Within PBE, tetragonal LaOSbZn (P4/nmm) (remark: doubtful: the gap is so narrow that the bands may be crossed or inverted) is found to have a calculated minimum direct energy gap of 0.136 eV.